DFT results

| formula | space group | system | theory | remark | result |
|---|---|---|---|---|---|
| Al6Cu5Ni (010) | Cmmm, no. 65 | 6.2 Å thick film | r2SCAN | - | DOS near E_F (about ±0.2 eV) 0.284 states/eV per atom |
| CaPdAs2 | Cmcm | - | HSE03 | - | DOS near E_F (about ±0.2 eV) 0.300 states/eV per atom |
| Y2SnC | R-3m | (11-20) surface, 7.2 Å film | HSE06 | doubtful | DOS near E_F (about ±0.2 eV) 0.261 states/eV per atom |
| B2TiW (010) | Pmc21, no. 26 | 13.4 Å thick film | HISS | - | DOS near E_F (about ±0.2 eV) 0.247 states/eV per atom |
| C4Si2TiW (11-20) | P3m1, no. 156 | 4.7 Å thick film | N12 | - | DOS near E_F (about ±0.2 eV) 0.186 states/eV per atom |
| Ag3Sn4 | C2/m | (001) surface, 5.5 Å film | PBEsol | - | DOS near E_F (about ±0.2 eV) 0.505 states/eV per atom |
| Cr (311) | Im-3m, no. 229 | 5.5 Å thick film | HSE12s | - | DOS near E_F (about ±0.2 eV) 0.630 states/eV per atom |
| Cu2P (111) | Fm-3m, no. 225 | 6.2 Å thick film | HSE06 | - | DOS near E_F (about ±0.2 eV) 0.646 states/eV per atom |
| Ba2PdCuP2 | P-6m2 | - | PBEsol | - | DOS near E_F (about ±0.2 eV) 0.307 states/eV per atom; polycrystalline shear modulus in the Voigt-Reuss-Hill approximation 35.50 GPa; modulus of elasticity (Hill average) 91.26 GPa; elastic constant C11 126.0 GPa; elastic constant C12 63.66 GPa; elastic constant C13 37.98 GPa |
| Ge3Mo4V (101) | I4/mcm, no. 140 | 10.9 Å thick film | r2SCAN | - | DOS near E_F (about ±0.2 eV) 0.681 states/eV per atom |
| LaNbOP (100) | P4/nmm, no. 129 | 8.0 Å thick film | HISS | - | DOS near E_F (about ±0.2 eV) 0.395 states/eV per atom |
| ordered W0.5Mo0.5 | Amm2, no. 38 | - | PBEsol | - | DOS near E_F (about ±0.2 eV) 0.544 states/eV per atom |
| LaPdRuSi2 (100) | I-4m2, no. 119 | 6.2 Å thick film | PBEsol | - | DOS near E_F (about ±0.2 eV) 0.723 states/eV per atom |
| Ca2Al3 | Fdd2 | (100) surface, 5.1 Å film | HSE06 | - | DOS near E_F (about ±0.2 eV) 0.422 states/eV per atom |
| Au3Pt (100) | I4/mmm, no. 139 | 8.2 Å thick film | HSE06 | - | DOS near E_F (about ±0.2 eV) 0.224 states/eV per atom |
| As4B2In3P (010) | Imm2, no. 44 | 7.6 Å thick film | HSE06 | - | DOS near E_F (about ±0.2 eV) 0.080 states/eV per atom |